{"compound": "O out-diffusion at the Co/Si-terminated CoSi₂(110) surface", "system": "4.9 O/nm² adlayer (4 per cell), initial state: weakest-bound atom at its most stable site up to 2.15 Å deep, final state: at its most stable surface site, others adsorbed throughout", "method": "RPBE + harmonic transition-state theory on rescaled rev-vdW-DF2 geometries and vibrations", "remark": "not checked against measurements; a whole plane shifted sideways, so it may depend on the slab's size", "log10 of the rate constant in s⁻¹ (200 °C)": 7.2, "log10 of the rate constant in s⁻¹ (300 °C)": 8.2, "log10 of the rate constant in s⁻¹ (400 °C)": 8.9}
{"compound": "outward H diffusion at the N-terminated (101̄1) surface of ε-TaN", "system": "the least strongly bound of 9.5 H/nm² adsorbed atoms (8 per cell), the others staying on the surface, from its preferred site 2.15 to 4.3 Å below the surface up to its preferred site in the top 2.15 Å, without quantum tunnelling", "method": "r²SCAN+rVV10 + harmonic transition-state theory on rescaled rev-vdW-DF2 geometries and vibrations", "remark": "not checked against measurements", "log10 of the rate constant in s⁻¹ (200 °C)": -10.4, "log10 of the rate constant in s⁻¹ (300 °C)": -6.3, "log10 of the rate constant in s⁻¹ (400 °C)": -3.3}
{"compound": "hydrogen outdiffusion at the copper (100) surface", "system": "the least strongly bound of 15.4 H/nm² adsorbed atoms (9 per cell), the others staying on the surface, from its preferred site 2.15 to 4.3 Å below the surface up to its preferred site in the top 2.15 Å, without quantum tunnelling", "method": "RPBE + harmonic transition-state theory on rescaled rev-vdW-DF2 geometries and vibrations", "remark": "not checked against measurements; metastable, as a structure with another adatom moved lies lower; the saddle leads to a state with another adatom moved", "log10 of the rate constant in s⁻¹ (200 °C)": 10.2, "log10 of the rate constant in s⁻¹ (300 °C)": 10.7, "log10 of the rate constant in s⁻¹ (400 °C)": 11.0}
{"compound": "outward diffusion of chlorine at the Al-terminated γ-TiAl(110) surface", "system": "indices of the four-atom cell, 1.5 Cl atoms/nm², from its most stable site up to 2.15 Å deep to that on the surface", "method": "RPBE + harmonic transition-state theory on rescaled rev-vdW-DF2 geometries and vibrations", "remark": "not checked against measurements; metastable, as a structure with a displaced host atom lies lower; the saddle leads to a state with a displaced host atom", "log10 of the rate constant in s⁻¹ (200 °C)": 11.6, "log10 of the rate constant in s⁻¹ (300 °C)": 11.8, "log10 of the rate constant in s⁻¹ (400 °C)": 12.1}